monoclinic arsenic selenide, Ar interstitial defect | HSE06 | distance from the Ar atom to its nearest neighbour, Se (charge 0) 3.01 Å | distance from the Ar atom to its nearest neighbour, As (charge -2) 2.91 Å